Calculated properties

CaPbLuTaO6 [P21] by r²SCAN -> density ρ 8.65 g cm⁻³, ΔE vs. competing phases 18 meV per atom, cohesive energy of the solid 6.45 eV/atom
Li2BeS2 [I-42d] by HSE -> atomic volume 16 Å³ per atom